tin carbide in Cm was studied in r2SCAN, where its density of electronic states g(E) within roughly 0.4 eV on either side of the Fermi level equals 0.200 states/eV per atom and its maximum zone-centre vibrational frequency of the computational cell equals 978.3 cm^-1. B2NP in I-42d was studied in GFN1-xTB (tight binding) (remark: without LO-TO splitting), where its highest optical phonon frequency at Γ equals 897 cm^-1.